Calculated properties

A (110) slab of ordered Sn<sub>0.5</sub>Ge<sub>0.5</sub>Se<sub>0.5</sub>Te<sub>0.5</sub> (#99) (5.9 Å thick film) was studied in TPSS (remark: doubtful: it includes the strain energy of another functional's geometry), where its surface energy equals 0.09 J/m².
Within PET-OMat-S (machine-learned potential), a (11-20) slab of wurtzite boron nitride (5.1 Å thick film) is found to have a surface energy of 2.18 J/m².
The (11-20) surface of AgBiAsI (R3m) (12.5 Å film) was studied in PET-OMat-S (machine-learned potential) (remark: doubtful: the cells may differ in a second way, such as a distortion that only some of them made, so their differences needn't come from the stated change), where its surface energy equals 0.07 J/m².
When Ti (P63/mmc) is measured, the mean surface energy is 1.7 J/m². A (0001) slab of alpha-titanium (#194) (13.9 Å thick film) was studied in RPBE (remark: doubtful: it includes the strain energy of another functional's geometry), where its surface energy equals 1.86 J/m².
A (100) slab of HfSiSe (hafnium silicon selenide) (#129) (7.2 Å thick film) was studied in revTPSS (remark: doubtful: it includes the strain energy of another functional's geometry), where its surface energy equals 1.68 J/m².
Measurements on CaF2 (Fm-3m) find a surface energy of 0.45 J/m² (298 K). Within GGA-PBE, the (001) surface of CaF2 (Pnma) (13.9 Å film) (remark: doubtful: it includes the strain energy of another functional's geometry) is found to have a surface energy of 0.47 J/m².
The (001) surface of orthorhombic Bi2Se3 (Pnma) (22.9 Å film) was studied in GGA-PBE, where its surface energy equals 0.19 J/m².
A (0001) slab of Cr<sub>2</sub>CN (#164) (8.1 Å thick film) was studied in GGA-PBEsol, where its surface energy equals 0.76 J/m².
Within PET-MAD-S 1.6 (machine-learned potential), a (010) slab of Al<sub>3</sub>Zn<sub>2</sub> (#71) (14.2 Å thick film) is found to have a surface energy of 1.07 J/m².
Within PET-OMat-S (machine-learned potential), the (0001) surface of hexagonal Na3Sb (P63/mmc) (19.1 Å film) is found to have a surface energy of 0.25 J/m².
Within GGA-PBE, the (10-10) surface of wurtzite AlP (P63mc) (6.7 Å film) is found to have a surface energy of 0.77 J/m².
A (110) slab of Ni<sub>2</sub>CoFe<sub>2</sub> (#107) (5.2 Å thick film) was studied in MEAM (force field), where its surface energy equals 2.11 J/m².
In the lab, Al (Fm-3m) shows a mean surface energy of 0.98 J/m². A (001) slab of Al (aluminum) (10.1 Å thick film) was studied in EAM (force field), where its surface energy equals 0.94 J/m².
Within PBE+D3(BJ), a (010) slab of ordered AlP<sub>0.75</sub>As<sub>0.25</sub> (#8) (3.9 Å thick film) (remark: doubtful: it includes the strain energy of another functional's geometry) is found to have a surface energy of 0.91 J/m².
A (010) slab of orthorhombic iron tetraboride (7.9 Å thick film) was studied in r²SCAN (remark: doubtful: it includes the strain energy of another functional's geometry), where its surface energy equals 3.71 J/m².
The (11-20) surface of In2PAs (R3m) (8.5 Å film) was studied in PET-OMAD-S+D3(BJ) (machine-learned potential), where its surface energy equals 0.84 J/m².